Computed values

Q: What does WC give for the (100) monoclinic CoNiGeSi surface [P2_1] (film 4.6 angstroms in thickness) (remark: doubtful: it includes the strain energy of another functional's geometry)?
A: The surface energy per unit area is 1.34 J/m².

Q: What does DFT-PBEsol give for the (100) orthorhombic PtNiSi2 surface [Pmn2_1] (film 7.0 angstroms in thickness) (remark: doubtful: it includes the strain energy of another functional's geometry)?
A: The surface energy per unit area is 1.98 J/m².

Q: What does SCAN give for the (111) cubic silver surface [Fm-3m] (film 7.2 angstroms in thickness) (remark: doubtful: it includes the strain energy of another functional's geometry)?
A: The surface energy per unit area is 0.95 J/m².
Experiment gives Ag (Fm-3m) a mean surface energy of 1.086 J/m².

Task: estimate the PET-MAD-S 1.6 (machine-learned potential) result for the (001) surface of Nb3CN2 [Immm] (4.7 Å film).
Answer: surface energy per unit area 2.24 J/m²

Task: estimate the DFT-PBEsol result for the (11-20) rhombohedral InGaPSb surface [R3m] (film 6.3 angstroms in thickness).
Answer: surface energy per unit area 0.43 J/m²

Q: What does AM05 give for the (110) orthorhombic CuSn4 surface [Ccce] (film 11.4 angstroms in thickness) (remark: doubtful: it includes the strain energy of another functional's geometry)?
A: The surface energy per unit area is 0.60 J/m².

Q: What does DFT (r2SCAN) give for the (11-20) trigonal MgHgZn2O4 surface [P3m1] (film 5.0 angstroms in thickness) (remark: doubtful: it includes the strain energy of another functional's geometry)?
A: The surface energy per unit area is 0.89 J/m².

Task: estimate the DFT-PBE result for the (100) monoclinic GeSiN2O surface [P2_1] (film 9.7 angstroms in thickness).
Answer: surface energy per unit area 1.60 J/m²

Task: estimate the PET-OMat-S (machine-learned potential) result for the (110) Pt2Mo-type VNi2 surface (film 10.2 angstroms in thickness).
Answer: surface energy per unit area 2.33 J/m²

Q: What does SevenNet-0 (machine-learned potential) give for the (100) surface of θ-Al2O3 [C2/m] (17.0 Å film)?
A: The surface energy per unit area is 0.59 J/m².
Experiment gives Al2O3 (phase not stated) a mean surface energy of 0.905 J/m² (face).

Task: estimate the DFT-PBE result for the (100) surface of Al2GaAs3 [I-4m2] (10.0 Å film).
Answer: surface energy per unit area 0.67 J/m²

Task: estimate the DFT (r2SCAN) result for the (101) tetragonal LaRu2P2 surface [I4/mmm] (film 7.5 angstroms in thickness) (remark: doubtful: it includes the strain energy of another functional's geometry).
Answer: surface energy per unit area 1.56 J/m²

Q: What does PET-OMat-S (machine-learned potential) give for the (111) surface of Pt3Cd [Pm-3m] (9.2 Å film)?
A: The surface energy per unit area is 1.13 J/m².

Q: What does WC give for the (11-20) surface of rhombohedral Sb [R-3m] (8.8 Å film) (remark: doubtful: it includes the strain energy of another functional's geometry)?
A: The surface energy per unit area is 0.44 J/m².

Task: estimate the DFT-PBEsol result for the (10-10) trigonal Rb2LiRhCl6 surface [P-3m1] (film 11.9 angstroms in thickness).
Answer: surface energy per unit area 0.11 J/m²

Q: What does DFT (r2SCAN) give for the (11-20) hexagonal RuPt surface [P-6m2] (film 9.6 angstroms in thickness)?
A: The surface energy per unit area is 2.47 J/m².